{"formula": "wurtzite GaN", "sg": "P63mc", "case": "Ga on N's site, charge +1, spin 3/2, about C3v symmetry, nucleus: Ga with 4 N at 1.96 to 1.97 Å, 3.27 Å from the atom with the most spin", "xc": "PBEsol on HSE06 geometries", "⁶⁹Ga quadrupolar coupling constant C_Q [MHz]": 0.63, "Voronoi spin population of the atom [electrons]": 0.007}